We ran HSE12 on As7In8Sb (P-4m2, No. 115) (+1.2% equibiaxial strain in (001)) and found that its volume is 29.3 Å³/atom.

We ran rMS-RPBEl on Co4Ge3Ti (I4/mmm, No. 139) (remark: doubtful: it includes the strain energy of another functional's geometry) and found that its formation energy is -0.35 eV/atom.